When Pd substituting for Ni in Rb2Co2NiS4 (Fmmm) (1 in 4) is calculated with PBEsol, the total magnetization of the cell is 8 Bohr magnetons and the maximum site-projected spin moment is 0.908 Bohr magnetons. We ran HSE06 on Fe substituting for Ag in hcp Ag (P63/mmc) (1 in 36) (remark: doubtful) and found that its total magnetization of the cell is 3.712 Bohr magnetons. When a neutral boron-on-aluminum antisite (B_Al) in Al3NdB4O12 (#155) (40-atom supercell) is calculated with HSE06, the total magnetization of the cell is 6 Bohr magnetons and the maximum site-projected spin moment is 2.896 Bohr magnetons. When a bismuth-for-nickel substitution (Bi_Ni) in wolframite-type nickel tungsten oxide (sublattice concentration 1/4) is calculated with PBEsol (remark: not the ground state), the total magnetization of the cell is 5 Bohr magnetons and the maximum site-projected spin moment is 1.430 Bohr magnetons. When a platinum-for-gallium substitution (Pt_Ga) in WZ gallium monoarsenide (4.17% Pt-doped) is calculated with r2SCAN (remark: doubtful: the moment doesn't fit the electron count, so bands are partly filled on this k-mesh), the total magnetization of the cell is 1.25 Bohr magnetons and the maximum site-projected spin moment is 0.335 Bohr magnetons. We ran optB86b-vdW on a neutral nitrogen vacancy (V_N) (site 6 of 6) in scandium aluminum nitride ScAl2N3 (#156) (48-atom supercell) (remark: doubtful: the moment doesn't fit the electron count, so bands are partly filled on this k-mesh) and found that its total magnetization of the cell is 0.626 Bohr magnetons and its maximum site-projected spin moment is 0.045 Bohr magnetons. We ran PBEsol+U on a tantalum-for-neptunium substitution (Ta_Np) (next to 4 O and 2 S) in Np4SO3 (#221) (12.5% Ta-doped) and found that its total magnetization of the cell is 28.04 Bohr magnetons and its maximum site-projected spin moment is 3.429 Bohr magnetons. When a neutral sulfur vacancy (V_S) (next to 2 Ag, 1 Cr and 2 Ti) in silver chromium titanium sulfide AgCrTiS4 (#3) (28-atom supercell) is calculated with r2SCAN, the total magnetization of the cell is 12 Bohr magnetons and the maximum site-projected spin moment is 2.974 Bohr magnetons. We ran r2SCAN on a neutral yttrium vacancy (V_Y) in yttrium orthotantalate (#31) (24-atom supercell) and found that its total magnetization of the cell is 3 Bohr magnetons and its maximum site-projected spin moment is 0.876 Bohr magnetons. When an antimony-for-molybdenum substitution (Sb_Mo) in ordered W0.5Mo0.5S0.5Se1.5 (#187) (sublattice concentration 1/6) is calculated with rVV10 (remark: doubtful), the total magnetization of the cell is 0.360 Bohr magnetons and the maximum site-projected spin moment is 0.138 Bohr magnetons. When a magnesium-for-germanium substitution (Mg_Ge) in half-Heusler PtTiGe (sublattice concentration 1/8) is calculated with SCAN+rVV10, the total magnetization of the cell is 2 Bohr magnetons and the maximum site-projected spin moment is 0.584 Bohr magnetons. When a scandium-for-lithium substitution (Sc_Li) in dilithium oxide (#225) (sublattice concentration 1/32) is calculated with rSCAN, the total magnetization of the cell is 2 Bohr magnetons and the maximum site-projected spin moment is 0.554 Bohr magnetons. When a neutral Sb vacancy (site 1 of 3) in In4Ga3Sb7 (R3) (28-atom cell) is calculated with HISS (remark: doubtful), the total magnetization of the cell is 1 Bohr magnetons. When a titanium-for-scandium substitution (Ti_Sc) (4-fold site) in calcium magnesium scandium oxide CaMgSc4O8 (#160) (sublattice concentration 1/16) is calculated with PBEsol+U, the total magnetization of the cell is 1 Bohr magnetons and the maximum site-projected spin moment is 0.809 Bohr magnetons. We ran r2SCAN on a neutral sodium vacancy (V_Na) in sodium actinium iron hydride NaAcFeH6 (#156) (54-atom supercell) (remark: doubtful) and found that its total magnetization of the cell is 1 Bohr magnetons and its maximum site-projected spin moment is 0.215 Bohr magnetons. When an antimony-for-tellurium substitution (Sb_Te) (next to 3 Cd and 1 Zn) in ordered Cd0.2Zn0.8Se0.4Te0.6 (#8) (sublattice concentration 1/9) is calculated with r2SCAN (remark: doubtful: the moment doesn't fit the electron count, so bands are partly filled on this k-mesh), the total magnetization of the cell is 0.556 Bohr magnetons and the maximum site-projected spin moment is 0.123 Bohr magnetons. When a molybdenum-for-tin substitution (Mo_Sn) in Ruddlesden-Popper dibarium stannate (#139) (sublattice concentration 1/5) is calculated with TASK, the total magnetization of the cell is 2 Bohr magnetons and the maximum site-projected spin moment is 1.734 Bohr magnetons. We ran r2SCAN+rVV10 on a neutral I-on-Hg antisite in KHgC2N2I (Cmcm) (28-atom cell) (remark: doubtful) and found that its total magnetization of the cell is 0.110 Bohr magnetons and its maximum site-projected spin moment is 0.024 Bohr magnetons. We ran HSE06 on Se substituting for S (4-fold site) in BaCo2S3 (Cmcm) (1 in 12) and found that its total magnetization of the cell is 24 Bohr magnetons and its maximum site-projected spin moment is 2.467 Bohr magnetons. We ran r2SCAN+rVV10 on a copper-for-tungsten substitution (Cu_W) in scheelite strontium tungsten oxide (#88) (sublattice concentration 1/8) and found that its total magnetization of the cell is 5 Bohr magnetons and its maximum site-projected spin moment is 0.981 Bohr magnetons. When Zn substituting for Co in CoOsF6 (R-3) (1 in 4) is calculated with PBEsol+U, the total magnetization of the cell is 17 Bohr magnetons and the maximum site-projected spin moment is 2.802 Bohr magnetons. We ran r2SCAN on a lithium-for-platinum substitution (Li_Pt) in potassium platinum hydride K3PtH5 (#127) (sublattice concentration 1/4) and found that its total magnetization of the cell is 1 Bohr magnetons and its maximum site-projected spin moment is 0.111 Bohr magnetons. When a manganese-for-copper substitution (Mn_Cu) (site 1 of 4) in Mg-Cu-In compound Mg3Cu8In (#8) (sublattice concentration 1/24) is calculated with HISS (remark: doubtful), the total magnetization of the cell is 3.579 Bohr magnetons. We ran r2SCAN on an erbium-for-hafnium substitution (Er_Hf) in Th3P4-type trihafnium tetranitride (sublattice concentration 1/12) (remark: doubtful) and found that its total magnetization of the cell is 3.455 Bohr magnetons and its maximum site-projected spin moment is 3.021 Bohr magnetons. When a neutral phosphorus vacancy (V_P) in sodium lithium strontium phosphide Na2Li2SrP2 (#166) (49-atom supercell) is calculated with HSE06 (remark: doubtful), the total magnetization of the cell is 1 Bohr magnetons. When Fe substituting for Ca in cubic CaSiO3 perovskite (Pm-3m) (1 in 8) is calculated with r2SCAN, the total magnetization of the cell is 4 Bohr magnetons and the maximum site-projected spin moment is 3.664 Bohr magnetons. We ran LDA on a neutral copper vacancy (V_Cu) in Cu2BaGeS4 (#152) (24-atom supercell) (remark: doubtful) and found that its total magnetization of the cell is 0.477 Bohr magnetons and its maximum site-projected spin moment is 0.069 Bohr magnetons. When a tin-for-phosphorus substitution (Sn_P) (4-fold site) in magnesium tetraphosphide (#14) (sublattice concentration 1/32) is calculated with r2SCAN+D3(BJ), the total magnetization of the cell is 1 Bohr magnetons and the maximum site-projected spin moment is 0.185 Bohr magnetons. When an arsenic-for-oxygen substitution (As_O) (2-fold site) in palmierite-type strontium orthovanadate (sublattice concentration 1/16) is calculated with r2SCAN, the total magnetization of the cell is 1 Bohr magnetons and the maximum site-projected spin moment is 0.362 Bohr magnetons. We ran SOGGA on a neutral iodine vacancy (V_I) (next to 2 Ag) in barium silver iodide BaAgI3 (#12) (30-atom supercell) (remark: doubtful: the moment doesn't fit the electron count, so bands are partly filled on this k-mesh) and found that its total magnetization of the cell is 0.557 Bohr magnetons and its maximum site-projected spin moment is 0.048 Bohr magnetons. When a neutral platinum vacancy (V_Pt) in Fe-Pt compound FePt3 (#194) (24-atom supercell) is calculated with HISS (remark: doubtful), the total magnetization of the cell is 30.36 Bohr magnetons. When Sn substituting for V in V2OF4 (P-1) (1 in 8) is calculated with WC, the total magnetization of the cell is 13 Bohr magnetons and the maximum site-projected spin moment is 2.051 Bohr magnetons.